DFT results

Calculations on intact adsorbed SiMe3(NHSiMe3) on bare β-Si3N4(0001) (coverage 0.67 per nm²) with r2SCAN on r2SCAN+rVV10 geometries (remark: the surface is metastable, as it has a lower form; at best metastable, as a reacted form is lower) yield a vacuum level (VL) shift due to the adsorbate, referenced to the adsorbate-free surface of -1.31 eV.

With r2SCAN on r2SCAN+rVV10 geometries, we obtain for intact adsorbed NF3 on bare monoclinic HfO2(001) (coverage 0.95 per nm²) (remark: the surface is metastable, as it has a lower form; at best metastable, as a reacted form is lower) a vacuum level (VL) shift due to the adsorbate, referenced to the adsorbate-free surface of -0.53 eV.

With r2SCAN on r2SCAN+rVV10 geometries, we obtain for intact adsorbed dicobalt hexacarbonyl tert-butylacetylene on α-cristobalite SiO2(101) slab with single (Q3) silanols at a coverage of 4.9 nm⁻² (coverage = 0.61/nm2) a vacuum level (VL) shift due to the adsorbate, referenced to the adsorbate-free surface of -0.05 eV.